{"formula": "surface reaction SiHCl3_ads → SiCl3_ads + H_ads on single-crystal Ru(0001)", "xc": "rev-vdW-DF2", "remark": "not checked against measurements", "reaction energy with each species adsorbed separately [eV]": -2.09}